Sc2PtPd in Fm-3m, no. 225, neutral Pd on the Pt site, 32-atom supercell, elemental reference states by TM -> formation energy 0.70 eV
Ti3CrN4 in Pmmm, no. 47, neutral Ti vacancy defect (site 2 of 2), 32-atom supercell, elemental reference states by GGA-PBEsol -> formation energy 3.41 eV
Ga5Al3AsSb7 in Pmm2, neutral Ga-on-Al antisite (site 2 of 3), 32-atom cell, from the pure elements by PET-MAD-S 1.6 (machine-learned potential) -> formation energy 0.02 eV
Sc6CoTe2 in P-62m, neutral Co interstitial, 27-atom cell, from the pure elements by r²SCAN -> formation energy 0.50 eV
Hf2CSe in P6_3/mmc, no. 194, neutral Se on the C site, 32-atom supercell, elemental reference states by SevenNet-l3i5 (machine-learned potential) -> formation energy 1.33 eV
ScTiN in Pnma, neutral Sc-on-Ti antisite, 24-atom cell, from the pure elements by GGA-PBEsol -> formation energy 0.16 eV
ZnC in P-3m1, no. 164, neutral Zn vacancy defect, 36-site supercell, μ_C at the C-rich limit by PET-OMAD-S (machine-learned potential) (remark: doubtful: it includes the strain energy of another functional's geometry) -> formation energy 1.14 eV
Co3AuSb12 in R-3, neutral Co-on-Sb antisite (next to 1 Au, 1 Co and 2 Sb), 32-atom cell, from the pure elements by r²SCAN -> formation energy 1.49 eV
Ag4Sn3Se8 in R-3m, neutral Se vacancy (4-fold site), 30-atom cell, from the pure elements by rev-vdW-DF2 (remark: doubtful: it includes the strain energy of another functional's geometry) -> formation energy 1.90 eV
HfZrGe2As2 in P4mm, no. 99, neutral Xe in an interstitial position, 24-atom supercell, elemental reference states by GGA-PBEsol -> formation energy 8.20 eV
Y4PtGa3 in Cm, no. 8, neutral Ga interstitial, 32-atom supercell, elemental reference states by r²SCAN -> formation energy 0.63 eV
Sc8As3Te3Se in R-3m, neutral Te interstitial, 30-atom cell, from the pure elements by MACE-MPA-0 (machine-learned potential) -> formation energy -3.13 eV
Sc3C2Sb in P6_3/mmc, no. 194, neutral Sc on the Sb site, 36-atom supercell, elemental reference states by HSE06 (remark: doubtful: it includes the strain energy of another functional's geometry) -> formation energy 0.88 eV
Na2PdH4 in I4/mmm, no. 139, neutral O in an interstitial position, 28-atom supercell, elemental reference states by MS1 (remark: doubtful: it includes the strain energy of another functional's geometry) -> formation energy -2.42 eV
Zr4AuGaN2 in P-6m2, no. 187, neutral Ga vacancy defect, 32-atom supercell, elemental reference states by SevenNet-l3i5 (machine-learned potential) -> formation energy 2.22 eV
Nb4CoAs in P4/mcc, no. 124, neutral As on the Nb site, 24-atom supercell, elemental reference states by GGA-PBEsol -> formation energy 0.26 eV
IrRhCo2 in I-4m2, no. 119, neutral Co vacancy defect (site 2 of 2), 36-atom supercell, elemental reference states by GGA-PBEsol -> formation energy 1.72 eV
Sc2InN in R-3m, neutral Sc vacancy, 28-atom cell, from the pure elements by GGA-PBEsol -> formation energy 3.62 eV
Pt5AlSi in P4/mmm, neutral Pt-on-Al antisite, 28-atom cell, from the pure elements by GGA-PBEsol -> formation energy 3.32 eV
Rh2Cu in P-3m1, no. 164, neutral Cu vacancy defect, 27-site supercell, μ_Rh at the Rh-rich limit by GGA-PBEsol -> formation energy 1.87 eV
MgCr2Te4 in Fd-3m, no. 227, neutral Cu in an interstitial position, 28-atom supercell, elemental reference states by HSE06 (remark: doubtful: it includes the strain energy of another functional's geometry) -> formation energy 0.57 eV
Co2PtNi2Al5 in P4mm, neutral Pt-on-Al antisite (next to 5 Al, 4 Ni and 4 Pt), 40-atom cell, from the pure elements by mBEEF (remark: doubtful: it includes the strain energy of another functional's geometry) -> formation energy 0.92 eV
ZrAl3 (zirconium trialuminide) in C2/m, no. 12, neutral H in an interstitial position, 32-site supercell, μ_Al at the Al-rich limit by PET-MAD-S 1.6 (machine-learned potential) -> formation energy 0.29 eV
Ag3AsO4 (silver orthoarsenate) in P-1, no. 2, neutral Ag vacancy defect (site 1 of 4), 32-atom supercell, elemental reference states by GGA-PBEsol -> formation energy 0.33 eV